First-principles data

- orthorhombic ordered Ba<sub>0.5</sub>Sr<sub>0.5</sub>I<sub>2</sub> (space group Pmn2<sub>1</sub>): r²SCAN+rVV10 density 5.02 g/cm³, energy above competing phases 13 meV/atom, cohesive energy 3.67 eV/atom
- trigonal lithium calcium scandium fluoride (LiCaScF<sub>6</sub>) (space group P-31c): DFT-r2SCAN density 2.95 g/cm³, energy above competing phases 18 meV/atom, cohesive energy 5.44 eV/atom